Computed values

transition-state theory on rev-vdW-DF2 with r²SCAN+rVV10's prefactor gives an individual Zn adatom on the TiN(111) slab whose next-layer N sites are saturated with adsorbed NH (remark: the same calculation in r2SCAN+rVV10 missed its lab check on barriers; an idealized termination; only a scale, as the barrier is under 3 kT) a rate constant k_hop(25 °C) per path, easiest direction of 4.8e+11 s⁻¹, a rate constant k_hop(100 °C) per path, easiest direction of 5.1e+11 s⁻¹, a rate constant k_hop(250 °C) per path, easiest direction of 5.5e+11 s⁻¹ and a rate constant k_hop(400 °C) per path, easiest direction of 5.7e+11 s⁻¹. HSE06-D3(BJ)//r²SCAN+rVV10 with a CCSD(T) cluster correction predicts that the reaction Si-O-H* + GaMe3 → Si-O-GaMe2* + CH4 (next cycle's ligand exchange; following O-H* + SiCl4 → O-SiCl3* + HCl and then O-SiCl3* + H2O → O-SiCl2(OH)* + HCl and then O-SiCl2(OH)* + H2O → O-SiCl(OH)2* + HCl and then O-SiCl(OH)2* + H2O → O-Si(OH)3* + HCl; the grafted Si is bonded to one O of the surface) on α-cristobalite SiO2(101) with 4.9 single silanols per nm² (1.63 nm² cell) (remark: r2SCAN+rVV10 missed its lab check on barriers) has an E_act (adsorbed reactants → TS) of 0.96 eV, an E_TS relative to the separated reactants of 0.07 eV, an activation barrier for the reverse reaction, starting from the adsorbed products of 1.70 eV and an overall activation energy (maximum energy increase from any state to any later state, including desorption) of 0.96 eV. rev-vdW-DF2 predicts that the surface reaction CoCl2_ad → CoCl_ad + Cl_ad on Si-terminated CoSi2(111) in the presence of 10.8 coadsorbed H per nm² (in-plane cell area 1.12 nm²) (remark: this method missed its lab check on clean surfaces' barriers) has an E_a from the adsorbed reactant of 1.06 eV, an activation energy of the reverse reaction from the separately adsorbed products of 1.47 eV, an apparent activation barrier, referenced to the gas-phase reactant of -2.47 eV and an E_TS(covered) − E_TS(clean), both relative to the gas phase of 0.84 eV. PBEsol on r²SCAN geometries predicts that the recoil ejection of O from the surface of initially bare cubic TaN(100), then modified (N replaced by O: 7.8 per nm²) (topmost O, bonded to 2 Ta atoms of the slab, initial velocity along the outward normal, 0.77 nm² supercell, T = 0 K) (remark: not checked against measurements) has a ΔE for removal of neutral O to infinity (all atoms frozen) of 9.12 eV. rev-vdW-DF2 predicts that CH2OH on Ru(10-15) in the presence of preadsorbed EtCp (1.8 ligands/nm²) (in-plane cell area 1.69 nm²) has a minimum bond length from adsorbed-species carbon to surface ruthenium of 2.14 Å, a minimum bond length from adsorbed-species hydrogen to surface ruthenium of 1.90 Å, a longest C-H bond length in the adsorbate of 1.19 Å, an intra-adsorbate C–O bond length of 1.41 Å and an intra-adsorbate O–H bond length of 0.99 Å. r²SCAN ΔSCF on r²SCAN+rVV10 geometries predicts that a C atom (bonded to O and W, and to N of the surface; one of 3 alike) of intact adsorbed W(CO)6 on bare β-Si3N4(0001) (coverage 0.67 per nm²) (remark: its lab check passed, but had no case like this; the surface is metastable, as it has a lower form; less sure, as electrons probably drifted into a level that the hole pulls down) has a C 1s binding energy (referenced to the vacuum level of the adsorbate-free surface, calibrated to one measured line) of 290.81 eV. rev-vdW-DF2 gives Cl ligand loss on Al/Ru-terminated RuAl(110) (Al(N(CH3)2)Cl2* → Al(N(CH3)2)Cl* + Cl*) (remark: this method puts whole depositions too far uphill) a reaction energy relative to isolated adsorbed species, without coadsorbate interactions of 0.12 eV. PBE0-D3(BJ)//ωB97X-D3(BJ) gives the RC for the gas-phase protolysis Sn(N(CH3)2)4 + CH3OH → Sn(N(CH3)2)3(CH3O) + HN(CH3)2 (singlet state) (remark: not checked against measurements) a relative enthalpy ΔH at 298 K (isolated reactants taken as zero) of -33.0 kJ mol⁻¹.